Calculated properties

| Compound | Symmetry | System | Method | Result |
|---|---|---|---|---|
| AuGaS2 | Cc, monoclinic | (0 1 0)-oriented surface, 16.8-Å-thick slab | PET-MAD-S 1.6+D3(BJ) (machine-learned potential) | surface energy γ 0.51 J m-2 |
| NbMo | P4/nmm | (100) surface, 6.8 Å film | HSE | DOS near EF (about ±0.2 eV) 0.819 states/eV per atom |